Simulation summary

At the r²SCAN+rVV10 level, C28H22Cl2CuN6O2S2 (P-1) shows an abs(C_Q) for O of 5.20 MHz, a highest O NQR frequency of 1.39 MHz, a V_zz(S) of 29.4 ×10²¹ V/m², an EFG asymmetry (S) of 0.74, an abs(C_Q) for S of 49.3 MHz and a highest S NQR frequency of 26.8 MHz.
According to r²SCAN, Zn3Ga3Sn (P63/mmc) has an abs(C_Q) for Ga of 22.3 MHz and a highest Ga NQR frequency of 12.5 MHz.
At the r²SCAN+rVV10 level, triclinic C14H13BrClN3O3 (P-1, No. 2) shows an abs(C_Q) for Cl of 69.5 MHz and a highest Cl NQR frequency of 34.8 MHz.
According to r²SCAN, BaSr6Mg2 (C2/m) has an abs(C_Q) for Mg of 0.676 MHz and a highest Mg NQR frequency of 0.197 MHz.
At the r²SCAN+rVV10 level, monoclinic C14H18CuIN4S2 (C2/c, No. 15) shows an abs(C_Q) for S of 36.0 MHz, a highest S NQR frequency of 19.9 MHz, a V_zz(I) of 24.6 ×10²¹ V/m², an EFG asymmetry (I) of 0.40, an abs(C_Q) for I of 409 MHz and a highest I NQR frequency of 119 MHz.
At the r²SCAN level, Zr5ZnSb3 (P63/mcm) shows an abs(C_Q) for Sb of 74.6 MHz and a highest Sb NQR frequency of 20.4 MHz.
According to r²SCAN, tetragonal HfCo2P2 (I4/mmm, No. 139) has an abs(C_Q) for Co of 15.9 MHz, a highest Co NQR frequency of 3.41 MHz, a V_zz(P) of 4.26 ×10²¹ V/m² and an EFG asymmetry (P) of 0.00.
According to r²SCAN+U, orthorhombic KCu3O(SO4)2Cl (Pnma, No. 62) has an abs(C_Q) for Cl of 15.8 MHz and a highest Cl NQR frequency of 8.03 MHz.
At the r²SCAN level, monoclinic CaMnCoAs2 (Cm, No. 8) shows an abs(C_Q) for Mn of 11.7 MHz, a highest Mn NQR frequency of 3.15 MHz, a V_zz(Co) of 2.08 ×10²¹ V/m², an EFG asymmetry (Co) of 0.47, an abs(C_Q) for Co of 21.1 MHz and a highest Co NQR frequency of 4.43 MHz.
At the r²SCAN level, Rb3TcF8 (P63mc) shows an abs(C_Q) for Tc of 27.5 MHz and a highest Tc NQR frequency of 4.58 MHz.
At the r²SCAN+rVV10 level, C24H24CuN6O8S2 (P-1) shows an abs(C_Q) for S of 3.00 MHz and a highest S NQR frequency of 1.61 MHz.
According to r²SCAN+rVV10, La3GeBi (Cmcm) has an abs(C_Q) for Bi of 185 MHz and a highest Bi NQR frequency of 30.4 MHz.
According to r²SCAN+U, monoclinic La2CoHfO6 (P21/c, No. 14) has an abs(C_Q) for Co of 101 MHz, a highest Co NQR frequency of 21.2 MHz, a V_zz(Hf) of 3.69 ×10²¹ V/m², an EFG asymmetry (Hf) of 0.98, an abs(C_Q) for Hf of 301 MHz and a highest Hf NQR frequency of 57.8 MHz.
According to r²SCAN+rVV10, monoclinic Nb2NiTe2Se4 (C2/m, No. 12) has an abs(C_Q) for Nb of 21.9 MHz, a highest Nb NQR frequency of 3.40 MHz, a V_zz(Te) of -14.6 ×10²¹ V/m² and an EFG asymmetry (Te) of 0.62.
According to r²SCAN+U, ilmenite-type MnGeO3 (R-3) has an abs(C_Q) for Ge of 7.34 MHz, a highest Ge NQR frequency of 1.22 MHz, a V_zz(O) of -7.11 ×10²¹ V/m², an EFG asymmetry (O) of 0.65, an abs(C_Q) for O of 4.40 MHz and a highest O NQR frequency of 1.23 MHz.
According to r²SCAN, tetragonal Ti5MnAl2 (I4/mmm, No. 139) has an abs(C_Q) for Al of 3.14 MHz and a highest Al NQR frequency of 0.943 MHz.